DFT results

r²SCAN+rVV10 predicts that the (100) face of orthorhombic W2Si in Fddd, orthorhombic has a surface energy γ of 3.07 J/m2.

r²SCAN gives the (111) surface of BaTeO4 in Pbcn a surface energy γ of 0.57 J/m2.

r²SCAN predicts that the (100) face of monoclinic Ti4Ge3Si in P2_1/m, monoclinic has a surface energy γ of 1.49 J/m2.

r²SCAN+rVV10 predicts that the (0001) face of rhombohedral Pr2Th3 in R-3m, rhombohedral has a surface energy γ of 0.88 J/m2.

r²SCAN predicts that the (102) face of orthorhombic Mo2BeB in Amm2, orthorhombic has a surface energy γ of 3.49 J/m2.

r²SCAN predicts that the (20-21) face of hexagonal trititanium aluminide in P6_3/mmc, hexagonal has a surface energy γ of 2.12 J/m2.

r²SCAN gives the (10-11) surface of Nb2SnC MAX phase in P63/mmc a surface energy γ of 1.78 J/m2.

r²SCAN predicts that the (211) face of Cu2MnAl Heusler alloy in Fm-3m, cubic has a surface energy γ of 1.76 J/m2.